Calculations on the reactant complex of the gas-phase ligand exchange InF3 + SiH2Cl2 → InHF2 + SiHCl2F (singlet) with PW6B95-D3(BJ)//ωB97X-D3(BJ) (remark: not checked against measurements) yield an enthalpy minus the summed enthalpies of the isolated reactants, all at 298 K of -58.4 kJ/mol.